Task: estimate the RPBE result for Ir self-diffusion along the coincidence interface of Ir(111) with N-terminated wurtzite AlN(000-1) (lattices matched 4:3 by surface cells, in-plane rotation 30°, AlN lattice strained to fit by 1% and 1%) (remark: the same calculation in r2SCAN missed its lab check; an idealized interface).
Answer: Ir vacancy formation energy 1.52 eV and Ir self-interstitial formation energy 0.58 eV

Task: estimate the PBEsol result for Ir self-diffusion along the Σ3 (112)[1-10] symmetric tilt grain boundary in fcc Ir (remark: the same calculation in r2SCAN missed its lab check).
Answer: Ir vacancy formation energy 1.69 eV and Ir self-interstitial formation energy 4.30 eV

Task: estimate the RPBE result for Ir self-diffusion along the coincidence interface of Ir(111) with Al-terminated α-Al2O3(0001) (lattices matched 3:1 by surface cells, in-plane rotation 30°, Al2O3 lattice strained to fit by -1.1% and -1.1%) (remark: the same calculation in r2SCAN missed its lab check; an idealized interface; the cell's two interfaces act on each other across the thin layer).
Answer: Ir vacancy formation energy 0.84 eV and Ir self-interstitial formation energy 2.73 eV